First-principles data

DFT-PBE gives Al_Si (next to 3 Li and 4 Si) in monoclinic Li2ZnSi3 in #8 (1 in every 12 substituted) a DOS near EF (about ±0.4 eV) of 0.153 states/eV per atom.
DFT (r2SCAN) predicts that Pd_Ni (site 2 of 3) in orthorhombic FeNiB in #38 (1 in every 8 substituted) has a DOS near EF (about ±0.4 eV) of 0.576 states/eV per atom, a near-EF spin polarization of -51.41 %, a net magnetic moment of the simulation cell (spin only) of 21.31 μB and a maximum local spin moment of 2.572 μB.